Computed values

r2SCAN predicts that the (3 3 1) surface of Nb₂TcOs [Fm3̄m] has an electron work function of 4.1 eV.